Simulation summary

PBE0-D3(BJ) gives the gas-phase reaction AlCpCl2 → AlCpCl + Cl a Al-Cl distance to the leaving ligand in the reactant of 2.120 Å, a total Wiberg-Mayer bond order to the leaving ligand of 0.88, a relaxed force constant of the bond that breaks of 224 N/m, a Bader charge on the leaving ligand in the reactant of -0.83 e and an electronic dissociation energy to unrelaxed fragments of 475 kJ/mol. PBE0-D3(BJ) gives the gas-phase reaction AlCl → Al + Cl a Al-Cl distance to the leaving ligand in the reactant of 2.147 Å, a total Wiberg-Mayer bond order to the leaving ligand of 1.04, a relaxed force constant of the bond that breaks of 198 N/m, a Bader charge on the leaving ligand in the reactant of -0.85 e and an electronic dissociation energy to unrelaxed fragments of 500 kJ/mol.